Simulation summary

| Formula | Space group | Theory | Cell volume per atom [Å³ per atom] |
|---|---|---|---|
| La4O4SeS2 | Amm2 | r²SCAN | 20.6 |